{"formula": "AlIn2PAs2", "sg": "No. 119", "xc": "DFT-PBE", "transverse acoustic velocity v_T in polycrystalline form [km s⁻¹]": 2.629, "elastic Debye temperature θ_D [K]": 292.6}
{"formula": "hexagonal-diamond germanium", "sg": "No. 194", "xc": "GFN1-xTB (tight binding)", "transverse acoustic velocity v_T in polycrystalline form [km s⁻¹]": 2.501, "elastic Debye temperature θ_D [K]": 287.2, "experiment": "Ge (Fd-3m): transverse speed of sound 3.1 km/s (293 K); Ge (phase not stated): Debye temperature 374 K (low temperature limit)"}
{"formula": "Al2GaSbAs2", "sg": "No. 119", "xc": "DFT-PBE", "transverse acoustic velocity v_T in polycrystalline form [km s⁻¹]": 2.875, "elastic Debye temperature θ_D [K]": 321.6}
{"formula": "ZnCa3O4", "sg": "No. 221", "xc": "DFT-PBE", "transverse acoustic velocity v_T in polycrystalline form [km s⁻¹]": 4.327, "elastic Debye temperature θ_D [K]": 603.2}
{"formula": "Al2PAs", "sg": "R3m", "xc": "PBE+D3", "transverse acoustic velocity v_T in polycrystalline form [km s⁻¹]": 3.832, "elastic Debye temperature θ_D [K]": 453.2}
{"formula": "In2NAs", "sg": "No. 115", "xc": "DFT-PBEsol", "transverse acoustic velocity v_T in polycrystalline form [km s⁻¹]": 2.045, "elastic Debye temperature θ_D [K]": 247.8}
{"formula": "AlGaInN3", "sg": "No. 186", "xc": "DFT-PBEsol", "transverse acoustic velocity v_T in polycrystalline form [km s⁻¹]": 3.829, "elastic Debye temperature θ_D [K]": 549.6}
{"formula": "Ga3Al2As4P", "sg": "R3m", "xc": "DFT-PBE", "transverse acoustic velocity v_T in polycrystalline form [km s⁻¹]": 3.134, "elastic Debye temperature θ_D [K]": 363.5}